Calculated properties

Within a learned potential, on a structure that the potential relaxed and DFT didn't, the Sr-In compound SrIn₈ (space group I4/mmm, No. 139) is found to have a MLIP-relaxed volume (no DFT relaxation) of 26.51 Å3/atom, a MLIP formation energy (MLIP-relaxed structure, no DFT relaxation) of -0.155 eV atom⁻¹ and a MLIP energy above competing phases (MLIP-relaxed structure, no DFT relaxation) of 34 meV per atom.
Within a learned potential, on a structure that the potential relaxed and DFT didn't, potassium mercury tin fluoride (KHgSnF₆) (space group C2/m, No. 12) is found to have a MLIP-relaxed volume (no DFT relaxation) of 17.21 Å3/atom, a MLIP formation energy (MLIP-relaxed structure, no DFT relaxation) of -2.493 eV atom⁻¹ and a MLIP energy above competing phases (MLIP-relaxed structure, no DFT relaxation) of 26 meV per atom.
ErNb3MoC5 (space group R3m) was studied in a learned potential, on a structure that the potential relaxed and DFT didn't, where its MLIP-relaxed volume (no DFT relaxation) equals 11.47 Å3/atom, its MLIP formation energy (MLIP-relaxed structure, no DFT relaxation) equals -0.514 eV atom⁻¹ and its MLIP energy above competing phases (MLIP-relaxed structure, no DFT relaxation) equals 56 meV per atom.
magnesium copper silicide (MgCuSi) (space group P6̄2m, No. 189) was studied in a learned potential, on a structure that the potential relaxed and DFT didn't, where its MLIP-relaxed volume (no DFT relaxation) equals 15.16 Å3/atom, its MLIP formation energy (MLIP-relaxed structure, no DFT relaxation) equals -0.078 eV atom⁻¹ and its MLIP energy above competing phases (MLIP-relaxed structure, no DFT relaxation) equals 98 meV per atom.
Sc₂Y₂GeC₂ (space group I4mm, No. 107) was studied in a learned potential, on a structure that the potential relaxed and DFT didn't, where its MLIP-relaxed volume (no DFT relaxation) equals 18.36 Å3/atom, its MLIP formation energy (MLIP-relaxed structure, no DFT relaxation) equals -0.499 eV atom⁻¹ and its MLIP energy above competing phases (MLIP-relaxed structure, no DFT relaxation) equals 259 meV per atom.
potassium sodium platinum germanide (K₂NaPtGe₄) (space group Pmmn, No. 59) was studied in a learned potential, on a structure that the potential relaxed and DFT didn't, where its MLIP-relaxed volume (no DFT relaxation) equals 26.36 Å3/atom, its MLIP formation energy (MLIP-relaxed structure, no DFT relaxation) equals -0.211 eV atom⁻¹ and its MLIP energy above competing phases (MLIP-relaxed structure, no DFT relaxation) equals 70 meV per atom.
Within a learned potential, on a structure that the potential relaxed and DFT didn't, palladium copper hydride (Pd₂CuH₂) (space group I4/mmm, No. 139) is found to have a MLIP-relaxed volume (no DFT relaxation) of 9.13 Å3/atom, a MLIP formation energy (MLIP-relaxed structure, no DFT relaxation) of -0.089 eV atom⁻¹ and a MLIP energy above competing phases (MLIP-relaxed structure, no DFT relaxation) of 6 meV per atom.
Within a learned potential, on a structure that the potential relaxed and DFT didn't, the Mg-Ga compound Mg₅Ga₃ (space group I4/mcm, No. 140) is found to have a MLIP-relaxed volume (no DFT relaxation) of 20.35 Å3/atom, a MLIP formation energy (MLIP-relaxed structure, no DFT relaxation) of -0.097 eV atom⁻¹ and a MLIP energy above competing phases (MLIP-relaxed structure, no DFT relaxation) of 39 meV per atom.